Simulation summary

Calculations on Al-doped Pbcn Hf<sub>0.75</sub>Zr<sub>0.25</sub>O<sub>2</sub> (6.25 cat.% Al) with compensating O vacancies on 1.56% of O sites (zero stress, one Hf<sub>23</sub>Zr<sub>7</sub>Al<sub>2</sub>O<sub>63</sub> special quasirandom structure (SQS)) with r²SCAN+rVV10 yield an average effective coordination number of O of 2.9 and a mean bond length around O of 2.067 angstrom.